First-principles data

| compound | space group | system | functional | remark | result |
|---|---|---|---|---|---|
| In2PAs | R3m | +2% biaxial strain in the (0001) plane | PET-OMat-S (machine-learned potential) | - | strain energy per atom 7.613 meV per atom; half-trace of the in-plane stress tensor (compression negative) 2.129 GPa |
| CdSnSiO5 | C2/c | -1.6% uniaxial strain along [001] | DFT (PBEsol) | - | strain energy per atom 1.663 meV per atom; applied uniaxial stress (σ > 0 for tension) -2.748 GPa |
| ordered IrPTe₀.₇₅S₀.₂₅ | No. 146 | -1.5% biaxial strain in the (0001) plane | r2SCAN+D3(BJ) | - | strain energy per atom 8.039 meV per atom; half-trace of the in-plane stress tensor (compression negative) -4.997 GPa |
| ordered HgSn₀.₅Si₀.₅As₂ | No. 82 | +1% biaxial strain in the (001) plane | DFT-LDA | - | strain energy per atom 1.167 meV per atom; half-trace of the in-plane stress tensor (compression negative) 0.746 GPa |
| L12 FePt3 | Pm-3m | +3% uniaxial strain along [110] | MEAM (force field) | not the ground state | strain energy per atom 6.737 meV per atom; applied uniaxial stress (σ > 0 for tension) 4.716 GPa |
| BeHg₄Se₅ | No. 82 | -1% biaxial strain in the (001) plane | r2SCAN meta-GGA | - | strain energy per atom 0.867 meV per atom; half-trace of the in-plane stress tensor (compression negative) -0.527 GPa |
| CaC2-type barium peroxide | - | +4.5% shear strain between [001] and [110] | OFR2 | - | strain energy per atom 3.137 meV per atom; shear stress 1.388 GPa |
| magnesium orthosilicate (Mg₂SiO₄) | No. 36 | -1.2% biaxial strain in the (001) plane | MS0 | - | strain energy per atom 3.461 meV per atom; half-trace of the in-plane stress tensor (compression negative) -4.995 GPa |